DFT results

HfZrO4 [Pc, #7]; PBE0@PBE; calculated direct band gap: 6.967 eV
LiLa2O3H [Immm], (010) surface, 5.6 Å film; N12-SX; calculated direct band gap: 2.596 eV
BiSbSe3 [Pmn21, #31]; SG4; calculated direct band gap: 0.830 eV
In2Al3P4Sb(11-20) surface [R3m, #160], 8.2 Å thick film; HSE06; calculated direct band gap: 1.953 eV